First-principles data

Calculations on CdLa2VO6 in R-3 with MS-PBEl yield a maximum local spin moment of 0.932 μB.